Computed values

Q: What does GAM give for La3CoGa3Sn2(10-10) surface (space group #189) (12.8 Å thick)?
A: The work function is 2.92 eV.

Task: estimate the GGA-PBEsol result for a (110) film of MgZrAg (about 12 Å thick (on the ordered crystal's own axes), with Au for the outermost Ag).
Answer: work function 4.01 eV

Q: What does PBEsol+SOC give for a (10-11)-oriented slab of AlB2 (aluminum diboride) (thickness ~10 Å, Mn replacing the outermost Al atoms)?
A: The work function is 4.71 eV.

Q: What does r²SCAN give for Cu3Sn(111) surface (space group #221) (8.8 Å thick)?
A: The work function is 4.66 eV.

Q: What does r2SCAN+rVV10 give for the (001) surface of CoRuP2 (space group P21/m) (11.5 Å film)?
A: The work function is 5.32 eV.

Task: estimate the GAM result for the (100) surface of NiIn3 (space group P42/mnm) (13.5 Å film).
Answer: work function 4.05 eV

Q: What does HSE12s give for In5N3As2(11-20) surface (space group #166) (6.9 Å thick) (remark: doubtful: this k-mesh is coarse for a metal)?
A: The work function is 4.66 eV.

Q: What does HSE give for the (100) surface of Cu4Zn4Al (space group I4/mmm) (7.8 Å film)?
A: The work function is 4.07 eV.

Q: What does N12 give for antifluorite magnesium silicide(311) surface (5.7 Å thick)?
A: The work function is 4.15 eV.

Q: What does LDA give for MnFe3Ni(11-20) surface (space group #160) (6.1 Å thick) (remark: doubtful)?
A: The work function is 4.06 eV.

Task: estimate the LDA result for PdPtGe(11-20) surface (space group #156) (8.1 Å thick).
Answer: work function 5.02 eV

Task: estimate the r2SCAN+SOC result for the (110) surface of VWGeSi3 (space group P4mm) (9.0 Å film).
Answer: work function 4.26 eV

Q: What does HSE give for Mn2FeAl3(110) surface (space group #123) (8.0 Å thick) (remark: doubtful)?
A: The work function is 4.67 eV.

Task: estimate the rMS-RPBEl result for a (100)-oriented slab of AuGeTe4 (~10 Å thick, indexed on the ordered crystal's axes, outermost Te replaced by Se).
Answer: work function 5.29 eV

Task: estimate the GGA-PBEsol result for a two-dimensional crystal of SbSe2.
Answer: work function 5.26 eV

Task: estimate the v2-sregTM result for Ba2MgSn6(11-20) surface (space group #164) (13.9 Å thick).
Answer: work function 3.89 eV